Simulation summary

We ran r2SCAN meta-GGA on Pt migration by the vacancy mechanism in TiSi2 [Cmcm] (on Si's site, paired with a vacancy of Si, axes a < c < b) (remark: this method missed its lab check) and found that its Ea for diffusion at constant cv is 1.59 eV. When gas-phase ligand exchange between TiH₃Br and BH₃ to form TiH₄ and BH₂Br is calculated with r2SCAN-D4//ωB97X-D3(BJ) (remark: not checked against measurements), the enthalpy change from reactants to products at 298 K is 128.2 kJ/mol. When the reaction (Cp)* → cyclo[CCHCHCHCH]* + H* on Mo/N-terminated β-Mo2N(001) is calculated with RPBE//rev-vdW-DF2 (remark: not checked against measurements), the energy of reaction with all species adsorbed separately is -0.14 eV. When ZrC [No. 225] (in tension along [100], other stresses relaxed) is calculated with r2SCAN meta-GGA, the lateral strain ε_lat parallel to [010] at 1% axial extension is -0.2 %, the lateral strain ε_lat parallel to [010] at 2.5% axial extension is -0.5 %, the lateral strain ε_lat parallel to [010] at 5% axial extension is -0.9 % and the lateral strain ε_lat parallel to [010] at 7.5% axial extension is -1.2 %.